Formula & Case & Functional & Remark & Result \\
\hline
dissociation of adsorbed Ru(acac)2(CO)$_2$ into Ru(acac)(CO)$_2$* and acac* on ruthenium(10$\bar{1}$5) bearing a CH$_3$ precoverage of 4.1 nm⁻² & 1.69 nm² cell, acac: acetylacetonate & optB88-vdW//rev-vdW-DF2 & the same calculation in rev-vdW-DF2 missed its lab check on clean surfaces' barriers; DFT didn't follow the whole path & intrinsic activation energy of the surface step, from the adsorbed reactant 0.58 eV \\
reaction Rh(acac)(cod)* → Rh(cyclo[CCH2CH2CHCHCH2CH2CH])(acac)* + H* on Rh(211) precovered with 11.2 H per nm² & 1.78 nm² cell, acac: acetylacetonate, cod: 1,5-cyclooctadiene & RPBE//rev-vdW-DF2 & the reactant is unbound in this method, so this means little; the top lies below the separated reactants or products & intrinsic activation energy of the surface step, from the adsorbed reactant -0.25 eV \\
CF$_4$(a) → CF$_3$(a) + F(a) on the Ir(100) facet & - & rev-vdW-DF2 & this method missed its lab check & intrinsic activation energy of the surface step, from the adsorbed reactant 1.97 eV; transition-state level on the energy profile, with the gas-phase reactant as zero 1.81 eV \\
the reaction H2* → 2 H* on Mo(110) precovered with 2.3 acac per nm² & 1.75 nm² cell, acac: acetylacetonate & r²SCAN+rVV10//rev-vdW-DF2 & the same calculation in rev-vdW-DF2 missed its lab check on clean surfaces' barriers; the layer has a lower arrangement that the search missed & intrinsic activation energy of the surface step, from the adsorbed reactant 0.12 eV; reverse reaction barrier with respect to separately adsorbed products 1.28 eV; transition-state level on the energy profile, with the gas-phase reactant as zero -0.49 eV \\
the reaction CH3* → CH2* + H* on Si-terminated CoSi2(111) precovered with 5.4 CH3 per nm² & 1.12 nm² cell & optB88-vdW//rev-vdW-DF2 & the same calculation in rev-vdW-DF2 missed its lab check on clean surfaces' barriers; the surface itself rearranges; the layer rearranges into a lower form than its reference; counts from the reactant's rearranged layer & intrinsic activation energy of the surface step, from the adsorbed reactant 1.08 eV \\
reaction Al(CH3CH(CH2)CH3)(iPr-amd)* → Al(CH3CH(CH2)CH3)* + iPr-amd* on Al-terminated NiAl(100) & iPr-amd: N,N'-diisopropylacetamidinate & optB88-vdW//rev-vdW-DF2 & the same calculation in rev-vdW-DF2 missed its lab check; DFT didn't follow the whole path & intrinsic activation energy of the surface step, from the adsorbed reactant 0.98 eV \\
reaction Al(Me-amd)I2* → Al(Me-amd)I* + I* on Al/Cu-terminated η2-CuAl(001) (axes b < c < a) & Me-amd: N,N'-dimethylacetamidinate & rev-vdW-DF2 & this method missed its lab check & intrinsic activation energy of the surface step, from the adsorbed reactant 0.14 eV; transition-state level on the energy profile, with the gas-phase reactant as zero -2.60 eV \\